When a Zn atom (bonded to 5 O; 3.71 Å from the defect) at interstitial H (charge -1; as H on metal; nearest metals Zn at 1.6 Å, In at 1.8 Å, Zn at 2.3 Å, Zn at 3.3 Å and In at 3.4 Å) in a-InZnO (In:Zn = 1:2) is calculated with HSE06 on r2SCAN geometries (remark: such values missed their lab check; a learned potential made the glass; usually not the lowest form at this charge; the sign means little, as η is near 1), the ⁶⁷Zn NMR quadrupolar coupling parameter C_Q is -25.8 MHz.

We ran r2SCAN on a Zn atom (bonded to 5 O; 3.63 Å from the defect) at interstitial H (charge -1; as a hydroxyl; nearest metals Ga at 2.5 Å, Ga at 2.6 Å, Ga at 2.6 Å, In at 2.8 Å and In at 2.8 Å) in amorphous InGaZnO_x (In/Ga/Zn molar ratio 3/2/1) (remark: such values missed their lab check; a learned potential made the glass; it may ionize in a larger cell; metals trap two of the electrons, and in HSE06 such forms are almost never as stable as charge +1; includes a lasting rearrangement of the glass) and found that its ⁶⁷Zn NMR quadrupolar coupling parameter C_Q is -11.6 MHz and its EFG tensor asymmetry is 0.37.

We ran HSE06 on r2SCAN geometries on a Zn atom (bonded to 4 O; 3.31 Å from the defect) at an O vacancy holding one H (charge -1; as H on metal; the missing O was bonded to 1 In and 3 Zn; nearest metals Zn at 1.7 Å, Zn at 1.9 Å, In at 2.1 Å, Zn at 2.6 Å and Zn at 2.9 Å) in a-InZnO (In:Zn = 1:5) (remark: such values missed their lab check; a learned potential made the glass; it may ionize in a larger cell; metals trap two of the electrons, and in HSE06 such forms are almost never as stable as charge +1) and found that its ⁶⁷Zn NMR quadrupolar coupling parameter C_Q is -14.4 MHz.

We ran HSE06 on r2SCAN geometries on a Zn atom (bonded to 4 O; 3.48 Å from the defect) at an O vacancy holding two H (charge 0; as two H on metals; the missing O was bonded to 1 Ga and 3 Zn; nearest metals Ga at 1.6 Å, Zn at 2.1 Å, Zn at 2.2 Å, Zn at 3.0 Å and Zn at 3.5 Å) in a-GaZnO (Ga:Zn = 1:5) (remark: such values missed their lab check; a learned potential made the glass; includes a lasting rearrangement of the glass) and found that its ⁶⁷Zn NMR quadrupolar coupling parameter C_Q is -15.3 MHz.

We ran r2SCAN on a Zn atom (bonded to 4 O; 3.92 Å from the defect) at an O vacancy with one H 2.6 Å away (charge -1; as H on metal; the missing O was bonded to 4 Zn; the metals nearest to the vacant site are Zn at 1.5 Å, Zn at 1.6 Å, Zn at 1.8 Å, Zn at 2.1 Å and Zn at 3.5 Å) in amorphous Ga-Zn oxide (Ga:Zn = 1:2) (remark: such values missed their lab check; a learned potential made the glass; metals trap two of the electrons, and in HSE06 such forms are almost never as stable as charge +1) and found that its ⁶⁷Zn NMR quadrupolar coupling parameter C_Q is 36.0 MHz and its EFG tensor asymmetry is 0.35.

When a Zn atom (bonded to 4 O; 3.11 Å from the defect) at interstitial H (charge -1; as a hydroxyl; nearest metals Ga at 2.4 Å, In at 2.5 Å, In at 2.6 Å, Ga at 2.9 Å and In at 3.1 Å) in amorphous InGaZnO_x (In/Ga/Zn molar ratio 3/1/1) is calculated with LAK on r2SCAN geometries (remark: such values missed their lab check; a learned potential made the glass; it may ionize in a larger cell; metals trap two of the electrons, and in HSE06 such forms are almost never as stable as charge +1; includes a lasting rearrangement of the glass), the ⁶⁷Zn NMR quadrupolar coupling parameter C_Q is 19.6 MHz.

We ran r2SCAN on a Zn atom (with a share of the trapped electrons; neighbours O at 1.95, 2.09 and 2.14 Å; H at 2.18 Å; nearest metal Ga at 2.47 Å; 2.08 Å from the defect) at an O vacancy holding one H (charge -1; as H on metal; the missing O was bonded to 2 Ga and 1 Zn; nearest metals Ga at 1.9 Å, Zn at 2.1 Å, Ga at 2.6 Å, Zn at 3.0 Å and Zn at 3.1 Å) in amorphous Ga-Zn oxide (Ga:Zn = 1:1) (remark: such values missed their lab check; a learned potential made the glass; metals trap two of the electrons) and found that its ⁶⁷Zn NMR quadrupolar coupling parameter C_Q is 38.7 MHz and its EFG tensor asymmetry is 0.66.

We ran HSE06 on r2SCAN geometries on a Zn atom (bonded to 5 O; to 4 O without the defect; 2.56 Å from the defect) at interstitial H (charge -1; as a hydroxyl; nearest metals Zn at 2.5 Å, Zn at 2.6 Å, In at 2.8 Å, Ga at 2.9 Å and Zn at 3.1 Å) in a-InGaZnO4 at a low density of 5.24 g/cm³ (remark: such values missed their lab check; a learned potential made the glass; the structure isn't a minimum in HSE06; metals trap two of the electrons, and in HSE06 such forms are almost never as stable as charge +1) and found that its ⁶⁷Zn NMR quadrupolar coupling parameter C_Q is 18.2 MHz.

When a Zn atom (bonded to 4 O and 1 H; to 5 O without the defect; 2.10 Å from the defect) at an O vacancy holding one H (charge -1; as H on metal; the missing O was bonded to 1 In and 3 Zn; nearest metals Zn at 2.2 Å, Zn at 2.2 Å, Zn at 2.2 Å, In at 2.3 Å and Zn at 2.7 Å) in amorphous In-Zn oxide (In:Zn = 1:1) is calculated with LAK on r2SCAN geometries (remark: such values missed their lab check; a learned potential made the glass; it may ionize in a larger cell; metals trap two of the electrons, and in HSE06 such forms are almost never as stable as charge +1; the sign means little, as η is near 1), the ⁶⁷Zn NMR quadrupolar coupling parameter C_Q is -28.4 MHz.

We ran LAK on r2SCAN geometries on a Zn atom (bonded to 4 O at 1.85 to 2.08 Å) in amorphous InGaZnO_x (In/Ga/Zn molar ratio 2/1/3) (undefected host, quenched structure no. 5) (remark: such values missed their lab check; a learned potential made the glass) and found that its ⁶⁷Zn NMR quadrupolar coupling parameter C_Q is -29.8 MHz.

We ran LAK on r2SCAN geometries on a Zn atom (bonded to 4 O; 2.66 Å from the defect) at interstitial H (charge +1; as a hydroxyl; nearest metals Zn at 2.2 Å, Zn at 2.3 Å, Zn at 2.5 Å, Zn at 2.7 Å and Zn at 2.7 Å) in a-InZnO (In:Zn = 1:3) (remark: such values missed their lab check; a learned potential made the glass) and found that its ⁶⁷Zn NMR quadrupolar coupling parameter C_Q is 21.7 MHz.

We ran HSE06 on r2SCAN geometries on a Zn atom (bonded to 4 O; 2.15 Å from the defect) at an O vacancy holding one H (charge -1; as H on metal; the missing O was bonded to 4 Zn; nearest metals Zn at 1.8 Å, Zn at 1.9 Å, Zn at 2.1 Å, Zn at 2.1 Å and Ga at 3.5 Å) in amorphous InGaZnO_x (In/Ga/Zn molar ratio 5/1/6) (remark: such values missed their lab check; a learned potential made the glass; it may ionize in a larger cell; metals trap two of the electrons, and in HSE06 such forms are almost never as stable as charge +1) and found that its ⁶⁷Zn NMR quadrupolar coupling parameter C_Q is 36.0 MHz.